First-principles data

orthorhombic ordered CsMg₀.₅Cd₀.₅Sb₀.₇₅P₀.₂₅ (Fmm2, no. 42) (at 1.5 GPa) was studied in TASK, where its electron band mass equals 0.26 mₑ.